r2SCANh gives Ti15Sn4MoO40 (P1) a calculated energy gap of 1.25 eV.